Simulation summary

ordered In0.5Ga0.25Al0.25P0.75Sb0.25 (space group Cm) was studied in DFT-LDA, where its calculated smallest direct gap equals 0.187 eV.
Within HSE06 hybrid DFT, KB2SbO6 (space group R-3) is found to have a calculated smallest direct gap of 6.009 eV.
AlTlPAs (space group Cc) was studied in DFT (PBEsol), where its calculated smallest direct gap equals 0.403 eV.
ordered K0.25Rb0.75ClF (space group Amm2) was studied in vdW-DF-C09, where its calculated smallest direct gap equals 2.741 eV.